DFT results

Task: estimate the r2SCAN meta-GGA result for P63mc GaN containing 2.7×10²¹ cm⁻³ of Ge_Ga substitutional defects (6.25% of Ga sites) (non-SOC calculation, ordered array of neutral impurities, host at its undoped r2SCAN lattice constants) (remark: not checked against measurements).
Answer: Fermi energy above the conduction band edge for jellium doping of the pure host to the same electron density 1.897 eV